[r2SCAN+rVV10] SiOCN (amorphous, 11 at% H, model formula Si₄₀O₄₀N₁₈C₁₀H₁₄), reaction Si-N + H2O → Si-OH + H-N of one molecule with one Si-N bond, one reaction site chosen for its low-lying saddle point, scissile bond 1.68 Å, target Si with a first shell of 3 O and 1 N, leaving N with 1 H and 2 Si at 118° and 125° to the scissile bond (remark: barely checked against measurements; the glass is a bond-switching model; probably about 0.2 eV too low, to judge by coupled cluster on molecules; the attacked bond doesn't fully break): E(TS) − E(free molecule) − E(empty glass) = 0.11 eV, energy barrier relative to the most stable pre-reaction complex at the bond = 0.78 eV
[r2SCAN+rVV10] amorphous SiCN:H with a hydrogen content of 39 at.% (simulation cell Si₃₆N₂₂C₂₈H₅₄), reaction Si-H + CH3OH → Si-OCH3 + H2 of one molecule with one Si-H bond, at a representative 1.49 Å Si–H bond, with the attacked Si coordinated by 1 H, 2 N and 1 C, and the leaving H by 1 Si (remark: barely checked against measurements; the glass is a bond-switching model; probably about 0.2 eV too low, to judge by coupled cluster on molecules): E(TS) − E(free molecule) − E(empty glass) = 1.41 eV, energy barrier relative to the most stable pre-reaction complex at the bond = 2.00 eV
[ωB97M-V//r2SCAN+rVV10] methylated amorphous SiO2 (a model of SiOCH), with 2.8 Si-CH3 and 1.4 OH per nm², carrying the product of O-H* + RuCpEt(CO)2 → O-RuEt(CO)2* + CpH, reaction RuEt(CO)2* + H2 → RuH(CO)2* + C2H6, supercell area of 1.45 nm² (remark: not checked against measurements; one patch of a glass that a learned potential made; the slab may have a lower form): ETS relative to the separated reactants = -0.23 eV, E(adsorbed products) − E(separated reactants) = -1.20 eV, reaction energy between isolated reactants and isolated products = -0.80 eV, gaseous product desorption energy = 0.39 eV
[r2SCAN+rVV10] monoclinic ZrO₂(1̄11), hydroxylated (4.5 bridging OH per nm²), reaction O-H* + HfCl4 → O-HfCl3* + HCl at a full inhibitor layer of aniline (bound by aniline + OH* → C6H6N* + H2O; 2.3 per nm²), less one molecule per cell,, supercell area of 1.33 nm² (remark: not checked against measurements; from a constrained structure, not a true saddle; the true top may be higher): ETS relative to the separated reactants = -1.97 eV, barrier height measured from the adsorbed state = 0.93 eV, TS energy on the inhibited surface relative to that on the uninhibited surface, each at its best site = 0.39 eV
[optB88-vdW//r2SCAN+rVV10] amorphous Al2O3 with 7.2 OH per nm², reaction [C2H5O]* + MoOCl4 → Cl* + [C2H5O]MoOCl3 at a full inhibitor layer of ethanol (bound by EtOH + OH* → C2H5O* + H2O; 5.4 per nm²), less one molecule per cell,, 1.11 nm² cell (remark: not checked against measurements; an unconfirmed saddle; one patch of a glass that a learned potential made; the slab has a lower form): ETS relative to the separated reactants = -0.52 eV, barrier height measured from the adsorbed state = 0.56 eV
[HSE06-D3(BJ)//r2SCAN+rVV10] amorphous Si₃N₄ with surface densities of 4.3 NH₂ and 4.3 NH per nm², reaction [C5HF6O2]* + Mo(CO)6 → [C5HF6O2]Mo(CO)5* + CO at a full inhibitor layer of hexafluoroacetylacetone (enol) (bound by Hhfac + NH2* → C5HO2F6* + NH3; 1.7 per nm²), supercell area of 1.16 nm² (remark: not checked against measurements; its edge-sharing tetrahedra may be unusually reactive; one patch of a glass that a learned potential made; the slab has a lower form): ETS relative to the separated reactants = 1.33 eV, barrier height measured from the adsorbed state = 1.74 eV, E(adsorbed products) − E(separated reactants) = 0.84 eV, reaction energy between isolated reactants and isolated products = 1.00 eV
[r2SCAN+rVV10] amorphous Hf₂Si₂O₅N₂ network, reaction Si-N + H2O → Si-OH + H-N of one molecule with one Si-N bond, 3-bond average, typical sites (remark: barely checked against measurements; a learned potential made the glass; probably about 0.2 eV too low, to judge by coupled cluster on molecules; the search is unsure in glasses with a metal; many such bonds gave no path; at some sites the attacked bond doesn't fully break; at some sites a higher saddle may lie on the way): E(TS) − E(free molecule) − E(empty glass) = 1.58 eV
[rev-vdW-DF2//r2SCAN+rVV10] bare W(110) surface, reaction Hf(NMe2)4 → Hf(NMe2)3* + NMe2* (Hf(NMe2)4 = tetrakis(dimethylamido)hafnium) at a full inhibitor layer of diethyl sulfide (bound by Et2S → C2H5S* + C2H5*; 2.7 per nm²), supercell area of 1.48 nm² (remark: not checked against measurements; the inhibitors move aside, over an unknown barrier): ETS relative to the separated reactants = 1.95 eV, barrier height measured from the adsorbed state = 2.58 eV, TS energy on the inhibited surface relative to that on the uninhibited surface, each at its best site = 4.95 eV, E(adsorbed products) − E(separated reactants) = 1.34 eV
[optB88-vdW//r2SCAN+rVV10] a-HfO₂ with a surface OH coverage of 6.7 per nm², reaction O-[C3H9Si]* + MoCl5 → O-MoCl4* + [C3H9Si]Cl at a full inhibitor layer of (dimethylamino)trimethylsilane (bound by SiMe3(NMe2) + H* → SiC3H9* + C2H7N; 2.5 per nm²), supercell area of 1.19 nm² (remark: not checked against measurements; an unconfirmed saddle; one patch of a glass that a learned potential made; other bonds change too): ETS relative to the separated reactants = 0.61 eV, barrier height measured from the adsorbed state = 1.53 eV
[PBE0-D3(BJ) on r2SCAN+rVV10 geometries] bridged organosilica glass (SiCOH) with 25% CH₂ and 75% O bridges (simulated as Si₃₂C₁₆O₄₈H₃₂), reaction Si-O + NH3 → Si-NH2 + H-O of one molecule with one Si-O bond, local geometry of one site selected for a low transition state: Si–O 1.62 Å, Si–O–Si 135°, 4 O nearest neighbours at the attacked Si, 2 Si at the leaving O (remark: barely checked against measurements; the glass is a bond-switching model; probably about 0.2 eV too low, to judge by coupled cluster on molecules): E(TS) − E(free molecule) − E(empty glass) = 1.18 eV, energy barrier relative to the most stable pre-reaction complex at the bond = 1.37 eV
[optB88-vdW//r2SCAN+rVV10] bare Ru(0001), reaction HfCp(NMe2)3 → C11H22HfN3* + H* (by C-H scission; HfCp(NMe2)3 = (cyclopentadienyl)tris(dimethylamido)hafnium) at a full inhibitor layer of 1,3-dimethylimidazol-2-ylidene (bound by IMe → C5H7N2* + ½ H2; 3.8 per nm²), 1.57 nm² cell (remark: not checked against measurements; from a constrained structure, not a true saddle): ETS relative to the separated reactants = 3.22 eV, barrier height measured from the adsorbed state = 4.08 eV, TS energy on the inhibited surface relative to that on the uninhibited surface, each at its best site = 5.39 eV
[optB88-vdW//r2SCAN+rVV10] pristine TiN(100), reaction RuO4 → RuO3* + O* at a full inhibitor layer of bis(dimethylamino)dimethylsilane (bound by SiMe2(NMe2)2 → SiC4H12N* + C2H6N*; 1.1 per nm²), less one molecule per cell,, supercell area of 1.78 nm² (remark: not checked against measurements; from a constrained structure, not a true saddle; its electronic state is in doubt; other bonds change too): ETS relative to the separated reactants = -6.61 eV, TS energy on the inhibited surface relative to that on the uninhibited surface, each at its best site = -0.54 eV
[rev-vdW-DF2//r2SCAN+rVV10] bare C54 TiSi₂(001) surface, reaction Ru(tmm)(CO)3 → Ru(tmm)(CO)2* + CO* (Ru(tmm)(CO)3 = tricarbonyl(trimethylenemethane)ruthenium) at a full inhibitor layer of butanethiol (bound by BuSH → C4H9S* + H*; 5.1 per nm²), supercell area of 1.57 nm² (remark: not checked against measurements; a surface atom is drawn up, over an unknown barrier; from a constrained structure, not a true saddle; other bonds change too; the slab has a lower form): ETS relative to the separated reactants = 3.61 eV, barrier height measured from the adsorbed state = 3.94 eV, TS energy on the inhibited surface relative to that on the uninhibited surface, each at its best site = 5.87 eV
[optB88-vdW//r2SCAN+rVV10] bare Pt(111) surface, reaction Ru(tmm)(CO)3 → Ru(tmm)(CO)2* + CO* (Ru(tmm)(CO)3 = tricarbonyl(trimethylenemethane)ruthenium), supercell area of 1.07 nm² (remark: r2SCAN+rVV10 missed its lab check on barriers; its electronic state is in doubt): ETS relative to the separated reactants = -3.03 eV
[optB88-vdW//r2SCAN+rVV10] bare Cu(111), reaction HfCl4 → HfCl3* + Cl* at a full inhibitor layer of 1-octanethiol (bound by OctSH → C8H17S* + ½ H2; 6.1 per nm²), 1.48 nm² cell (remark: not checked against measurements; from a constrained structure, not a true saddle; the inhibitors move aside, over an unknown barrier): ETS relative to the separated reactants = 3.28 eV, barrier height measured from the adsorbed state = 3.74 eV, TS energy on the inhibited surface relative to that on the uninhibited surface, each at its best site = 3.99 eV
[PBE0-D3(BJ) on r2SCAN+rVV10 geometries] silicon (amorphous, hydrogenated, 10 at.% H, cell formula H₁₂Si₁₀₈), reaction Si-H + H2O → Si-OH + H2 of one molecule with one Si-H bond, 3-bond average, typical sites (remark: barely checked against measurements; a learned potential made the glass; some cells of the glass have a lower form; probably about 0.2 eV too low, to judge by coupled cluster on molecules): E(TS) − E(free molecule) − E(empty glass) = 1.54 eV
[r2SCAN+rVV10] Si(100)-(2×1):H with one H per dimer atom, reaction [C4H9O3P]H* + Ru(EtCp)2 → [C4H9O3P]Ru(EtCp)* + EtCpH (Ru(EtCp)2 = bis(ethylcyclopentadienyl)ruthenium) at a full inhibitor layer of butylphosphonic acid (bound by BuPO3H2 + H* → PC4H10O3* + H2; 5.1 per nm²), less one molecule per cell,, supercell area of 1.18 nm² (remark: not checked against measurements; a higher saddle may lie on the way): ETS relative to the separated reactants = 3.24 eV, barrier height measured from the adsorbed state = 4.01 eV
[r2SCAN+rVV10] non-crystalline SiC hydrogenated to 42 at.% H (cell formula Si₄₀C₄₄H₆₀), reaction Si-C + HF → Si-F + H-C of one molecule with one Si-C bond, at a representative 1.95 Å Si–C bond, with the attacked Si coordinated by 1 H and 3 C, and the leaving C by 4 Si at 108°, 109° and 110° to that bond (remark: barely checked against measurements; the glass is a bond-switching model; probably about 0.2 eV too low, to judge by coupled cluster on molecules; the highest of 2 saddles; a higher saddle may lie on the way): E(TS) − E(free molecule) − E(empty glass) = 1.89 eV, energy barrier relative to the most stable pre-reaction complex at the bond = 2.03 eV
[rev-vdW-DF2 on r2SCAN+rVV10 geometries] fluorosilicate glass (SiOF) with 7% F (modelled as Si36F8O68), reaction Si-F + HF → Si-F + HF of one molecule with one Si-F bond, mean over 3 typical bonds (remark: barely checked against measurements; the glass is a bond-switching model; probably about 0.2 eV too low, to judge by coupled cluster on molecules): E(TS) − E(free molecule) − E(empty glass) = 1.14 eV, energy barrier relative to the most stable pre-reaction complex at the bond = 1.50 eV
[rev-vdW-DF2//r2SCAN+rVV10] bare Mo(110) surface, reaction Mo(PhEt)2 → Mo(PhEt)* + PhEt* (Mo(PhEt)2 = bis(ethylbenzene)molybdenum) at a full inhibitor layer of 3-hexyne (bound by hexyne → C6H9* + ½ H2; 3.3 per nm²), supercell area of 1.54 nm² (remark: not checked against measurements; a structure isn't fully relaxed; a surface atom is drawn up, over an unknown barrier; from a constrained structure, not a true saddle; its electronic state is in doubt; the inhibitors move aside, over an unknown barrier): ETS relative to the separated reactants = 8.11 eV, TS energy on the inhibited surface relative to that on the uninhibited surface, each at its best site = 11.01 eV
[rev-vdW-DF2 on r2SCAN+rVV10 geometries] borophosphosilicate glass with three B and two P to 14 Si (modelled as Si28B6P4O75), reaction B-O + H2 → B-H + H-O of one molecule with one B-O bond, at one 1.35 Å bond picked for a low transition state, with the attacked B bonded to 3 O, and the leaving O to 1 B and 1 Si at an angle of 134° to the bond (remark: barely checked against measurements; the glass is a bond-switching model; probably about 0.2 eV too low, to judge by coupled cluster on molecules; the highest of 2 saddles; the attacked bond doesn't fully break): E(TS) − E(free molecule) − E(empty glass) = 0.87 eV, energy barrier relative to the most stable pre-reaction complex at the bond = 0.67 eV
[r2SCAN+rVV10] OSG (SiCOH) with two methyl groups per three Si atoms (modeled as Si₂₇C₁₈O₄₅H₅₄), reaction Si-CH3 + CH3OH → Si-OCH3 + CH4 of one molecule with one Si-CH3 bond, attack on Si bonded to 3 O and 1 C, cleaving one 1.83 Å bond to C that carries 3 H and 1 Si, at 111°, 111° and 111° to that bond, site chosen for low TS energy (remark: barely checked against measurements; the glass is a bond-switching model; probably about 0.2 eV too low, to judge by coupled cluster on molecules): E(TS) − E(free molecule) − E(empty glass) = 1.45 eV, energy barrier relative to the most stable pre-reaction complex at the bond = 2.02 eV
[optB88-vdW//r2SCAN+rVV10] amorphous Si₂N₂O with surface coverages of 1.7 nm⁻² for NH₂, 3.4 nm⁻² for OH and 3.4 nm⁻² for NH, reaction O-H* + MoO2Cl2 → O-MoO2Cl* + HCl at a full inhibitor layer of (dimethylamino)trimethylsilane (bound by SiMe3(NMe2) + H* → SiC3H9* + C2H7N; 2.5 per nm²), less one molecule per cell,, supercell area of 1.18 nm² (remark: not checked against measurements; its edge-sharing tetrahedra may be unusually reactive; one patch of a glass that a learned potential made; the slab has a lower form): ETS relative to the separated reactants = -0.67 eV, barrier height measured from the adsorbed state = 0.47 eV, reaction energy between isolated reactants and isolated products = -0.39 eV
[ωB97M-V//r2SCAN+rVV10] a-Ta₂O₅ with a surface OH coverage of 4.7 per nm², reaction Hf(OiPr)4 → Hf(OiPr)3* + OiPr* (Hf(OiPr)4 = tetraisopropoxohafnium), supercell area of 1.27 nm² (remark: r2SCAN+rVV10 missed its lab check on barriers; crowded by its periodic images; one patch of a glass that a learned potential made; the saddle may be that of another motion; the slab has a lower form): ETS relative to the separated reactants = -2.05 eV